Formula & Case & Theory & Remark & Result \\
\hline
hydroxylated m-ZrO$_2$(-111) slab with 4.5 bridge-bonded OH per nm² of surface & O atom (bonded to H and C, and to Zr of the surface; donating an H bond to O) of intact adsorbed EtOH, θ = 0.75 nm⁻² & r2SCAN ΔSCF on r2SCAN+rVV10 geometries & its lab check passed, but had no case like this; a bond of the surface opens & core-level O 1s binding energy (from the vacuum level of the adsorbate-free surface, calibrated to one measured line) 537.20 eV; core-level O 1s binding-energy shift (relative to the substrate's own line) 2.54 eV; initial-state part of the O 1s shift (relative to the substrate's own line) 1.33 eV; final-state (screening) part of the O 1s shift (relative to the substrate's own line) 1.21 eV \\
monoclinic HfO$_2$(-111) fluorinated to 18.3 F atoms/nm² & surface O atom (bonded to 3 Hf; 4.7 Å below the adsorbate-free surface's top heavy atom; one of 3 alike) beside intact adsorbed acetylacetone (enol), θ = 0.76 nm⁻² & PBEsol ΔSCF on r2SCAN+rVV10 geometries & its lab check passed, but had no case like this; the surface is metastable, as it has a lower form; a bond of the surface opens & core-level O 1s binding energy (from the vacuum level of the adsorbate-free surface, calibrated to one measured line) 537.37 eV; core-level O 1s binding-energy shift (relative to the substrate's own line) -0.46 eV \\
bare AlN(10-10) & O atom (bonded to H and C, and to Al of the surface) of intact adsorbed EtOH, coverage 1.08 per nm² & HSE06 ΔSCF on r2SCAN+rVV10 geometries & its lab check passed, but had no case like this; at best metastable, as a reacted form is lower & core-level O 1s binding energy (from the vacuum level of the adsorbate-free surface, calibrated to one measured line) 539.64 eV \\
amorphous SiO$_2$ surface with OH at an areal density of 4.1 nm⁻² & surface O atom (bonded to Si, and to Si of the adsorbate; 0.4 Å below the adsorbate-free surface's top heavy atom) beside the adsorbed product of the step O-H* + SiMe3Cl → O-SiMe2Cl* + CH4, θ = 0.69 nm⁻² & PBEsol ΔSCF on r2SCAN+rVV10 geometries & its lab check passed, but had no case like this; one small patch, and a learned potential made the glass; the surface is metastable, as it has a lower form; the product may have lower forms & core-level O 1s binding energy (from the vacuum level of the adsorbate-free surface, calibrated to one measured line) 538.06 eV; core-level O 1s binding-energy shift (relative to the substrate's own line) -0.10 eV \\
Si(100)-2×1 surface saturated with H–Si–Si–OH dimers, all oriented the same way within a row & surface O atom (bonded to H and Si, and to Zr of the adsorbate; level with the adsorbate-free surface's top heavy atom; one of 2 alike) beside intact adsorbed ZrCl4, θ = 0.85 nm⁻² & HSE06 ΔSCF on r2SCAN+rVV10 geometries & its lab check passed, but had no case like this & core-level O 1s binding energy (from the vacuum level of the adsorbate-free surface, calibrated to one measured line) 537.11 eV \\
(111) surface of TiN with a full oxygen overlayer where the next nitrogen layer would lie and hydrogen on every third oxygen atom & surface O atom (bonded to 3 Ti; level with the adsorbate-free surface's top heavy atom) beside reacted N2O (split into N2 (with no bond to the surface) and O (on Ti)), θ = 1.08 nm⁻² & PBEsol ΔSCF on r2SCAN+rVV10 geometries & its lab check passed, but had no case like this; an idealized termination; other products may be lower & core-level O 1s binding energy (from the Fermi level, calibrated to one measured line) 530.43 eV \\
Al$_2$O$_3$ on Si(001) with an interfacial SiO$_2$ layer & mean line of the regular O atoms inside the amorphous SiO2 on the channel's lower face in a stack & PBEsol ΔSCF on HSE06 geometries & one small model of the interface; includes this model's interface dipole & core-level O 1s binding energy (from the valence band maximum of Si, calibrated to one measured line) 532.48 eV \\
adsorbate-free In$_2$O$_3$(111) in the bixbyite structure & surface O atom (bonded to 4 In; 1.8 Å below the surface's top heavy atom; one of 12 alike) & HSE06 ΔSCF on r2SCAN+rVV10 geometries & - & core-level O 1s binding energy (from the vacuum level, calibrated to one measured line) 534.70 eV; core-level O 1s binding-energy shift (relative to the substrate's own line) -0.20 eV \\
bare Ir(111) slab & O atom (in Cl3MoO; bonded to Mo, and to Ir of the surface) of reacted MoOCl4 (split into Cl3MoO (on Ir) and Cl (on Ir)), θ = 0.98 nm⁻² & PBEsol ΔSCF on r2SCAN+rVV10 geometries & its lab check passed, but had no case like this; other products may be lower & core-level O 1s binding energy (from the Fermi level, calibrated to one measured line) 530.39 eV \\
pristine MgO(100) & surface O atom (bonded to 5 Mg; 2.1 Å below the adsorbate-free surface's top heavy atom) beside reacted F2 (split into 2 × F (on Mg)), θ = 0.71 nm⁻² & PBEsol ΔSCF on r2SCAN+rVV10 geometries & its lab check passed, but had no case like this; other products may be lower & core-level O 1s binding energy (from the vacuum level of the adsorbate-free surface, calibrated to one measured line) 533.69 eV; core-level O 1s binding-energy shift (relative to the substrate's own line) -0.35 eV \\
amorphous-Al$_2$O$_3$/ZnO(11-20) stack & mean line of the regular O atoms inside the amorphous Al2O3 in a stack & PBEsol ΔSCF on HSE06 geometries & one small model of the interface; includes this model's interface dipole & core-level O 1s binding energy (from the valence band maximum of ZnO, calibrated to one measured line) 529.95 eV \\
bare Rh(111) slab & O atom (bonded to C, and to Rh of the surface) of intact adsorbed HCOOH, θ = 1.01 nm⁻² & r2SCAN ΔSCF on r2SCAN+rVV10 geometries & at best metastable, as a reacted form is lower & core-level O 1s binding energy (from the Fermi level, calibrated to one measured line) 532.28 eV \\